DFT results

Mg3SeO6 [#148] was studied in PBEsol, where its me* equals 0.50 m_e.

Within r²SCAN+D3(BJ), a two-dimensional structure of 3R-WS2 [#160] (1 layer) is found to have a me* of 0.30 m_e.

Within PBEsol, CdZn3S2Se2 [#6] is found to have a me* of 0.10 m_e.

Within PBE+D3(BJ), In2NCl [#31] is found to have a me* of 0.33 m_e.

Th4O4Se3S [#107] was studied in r²SCAN, where its me* equals 0.50 m_e.

Within PBE+D3(BJ), MoW2S4Se2 [#8] (remark: doubtful) is found to have a me* of 0.60 m_e.

ordered PbS0.8Te0.2 [#166] was studied in PBE (remark: doubtful), where its me* equals 0.15 m_e.

Within LDA, a two-dimensional structure of 3R-MoS2 (1 layer) is found to have a me* of 0.47 m_e.

ordered W0.5Mo0.5Se2 [#51] was studied in r²SCAN, where its me* equals 0.63 m_e.

Within PBEsol, Zn2SeTe [P3m1] is found to have a me* of 0.09 m_e.

Within r²SCAN, In4CdMgS8 [#216] is found to have a me* of 0.17 m_e.

Within GLLB-SC, Sn3GeHf2N8 [#6] is found to have a me* of 0.25 m_e.